DFT results

## 180° domain wall on the (11-20) plane in wurtzite Al0.833Sc0.083Y0.083N, armchair inversion domain boundary, single random configuration of 240 sites
r²SCAN+rVV10 results
a (single domain): 3.203 angstrom
lattice parameter c of a single domain: 5.034 angstrom